Q: What does ωB97X-D3(BJ) give for gaseous InH2Cl (name: chlorodihydridoindium)?
A: The vibrational zero-point energy is 0.357 eV.

Q: What does ωB97X-D3(BJ) give for gaseous Zn(acac)2⁺ (doublet, cation of: bis(acetylacetonato)zinc)?
A: The vibrational zero-point energy is 6.131 eV.

Q: What does ωB97X-D3(BJ) give for gaseous CH2Br⁺ (singlet, cation of: bromomethyl radical)?
A: The vibrational zero-point energy is 0.674 eV.

Task: estimate the ωB97X-D3(BJ) result for gaseous Cr(acac)2⁺ (quartet, cation of: bis(acetylacetonato)chromium).
Answer: vibrational zero-point energy 6.205 eV

Task: estimate the ωB97X-D3(BJ) result for gaseous Fe(C2H4)(CO)3 (name: tricarbonyl(ethylene)iron) (remark: a ground state's spin is unsure).
Answer: vibrational zero-point energy 2.104 eV

Q: What does ωB97X-D3(BJ) give for gaseous IrCl3⁻ (doublet, anion of: iridium trichloride) (remark: a ground state's spin is unsure)?
A: The vibrational zero-point energy is 0.085 eV.

Q: What does ωB97X-D3(BJ) give for gaseous MnMe(CO)3 (name: tricarbonyl(methyl)manganese) (remark: a ground state's spin is unsure)?
A: The vibrational zero-point energy is 1.635 eV.

Q: What does ωB97X-D3(BJ) give for gaseous In(OH2) (name: aquaindium)?
A: The vibrational zero-point energy is 0.615 eV.

Q: What does ωB97X-D3(BJ) give for gaseous GaMe(OAc)⁻ (singlet, anion of: (acetato)(methyl)gallium)?
A: The vibrational zero-point energy is 2.309 eV.

Task: estimate the ωB97X-D3(BJ) result for gaseous RuClBr (name: bromochlororuthenium).
Answer: vibrational zero-point energy 0.049 eV

Task: estimate the ωB97X-D3(BJ) result for gaseous Mg(OMe)⁺ (singlet, cation of: methoxomagnesium).
Answer: vibrational zero-point energy 1.137 eV, lowest harmonic frequency 88 cm^-1 and max. harmonic vib. freq. 3140 cm^-1

Q: What does ωB97X-D3(BJ) give for gaseous Ru(Me-amd)(CO)2⁺ (singlet, cation of: dicarbonyl(N,N'-dimethylacetamidinato)ruthenium) (remark: a ground state's spin is unsure)?
A: The vibrational zero-point energy is 4.092 eV.

Q: What does ωB97X-D3(BJ) give for gaseous SiMe3(acac)⁺ (doublet, in loosely held pieces, cation of: (acetylacetonato)trimethylsilane)?
A: The vibrational zero-point energy is 6.021 eV.

Q: What does ωB97X-D3(BJ) give for gaseous AlH2(OMe)⁺ (doublet, cation of: dihydrido(methoxo)aluminium)?
A: The vibrational zero-point energy is 1.405 eV, the lowest harmonic frequency is 79 cm^-1 and the max. harmonic vib. freq. is 3187 cm^-1.

Task: estimate the ωB97X-D3(BJ) result for gaseous TeH(CF3)⁺ (doublet, cation of: hydrido(trifluoromethyl)tellurium).
Answer: vibrational zero-point energy 0.562 eV, lowest harmonic frequency 124 cm^-1 and max. harmonic vib. freq. 2196 cm^-1

Task: estimate the ωB97X-D3(BJ) result for gaseous TiCp(OMe)3⁺ (doublet, cation of: (cyclopentadienyl)trimethoxotitanium).
Answer: vibrational zero-point energy 5.686 eV

Task: estimate the ωB97X-D3(BJ) result for gaseous P(OMe) (name: methoxophosphorus).
Answer: vibrational zero-point energy 1.147 eV, lowest harmonic frequency 111 cm^-1 and max. harmonic vib. freq. 3165 cm^-1

Q: What does ωB97X-D3(BJ) give for gaseous BCl2(OPh)⁻ (doublet, anion of: dichloro(phenoxy)borane)?
A: The vibrational zero-point energy is 2.741 eV.

Task: estimate the ωB97X-D3(BJ) result for gaseous GaMe(SMe)⁺ (singlet, cation of: (methanethiolato)(methyl)gallium).
Answer: vibrational zero-point energy 2.064 eV

Q: What does ωB97X-D3(BJ) give for gaseous CaMe2 (name: dimethylcalcium)?
A: The vibrational zero-point energy is 1.780 eV.

Task: estimate the ωB97X-D3(BJ) result for gaseous MnI3⁺ (sextet, rearranged, cation of: manganese triiodide).
Answer: vibrational zero-point energy 0.053 eV

Q: What does ωB97X-D3(BJ) give for gaseous SiMe3(OPh) (name: trimethyl(phenoxy)silane)?
A: The vibrational zero-point energy is 5.658 eV.

Q: What does ωB97X-D3(BJ) give for gaseous TiCl3(acac)⁻ (doublet, anion of: (acetylacetonato)trichlorotitanium)?
A: The vibrational zero-point energy is 3.173 eV.

Q: What does ωB97X-D3(BJ) give for gaseous MoF3(NH2)⁻ (quartet, anion of: amidotrifluoromolybdenum)?
A: The vibrational zero-point energy is 0.818 eV, the lowest harmonic frequency is 28 cm^-1 and the max. harmonic vib. freq. is 3643 cm^-1.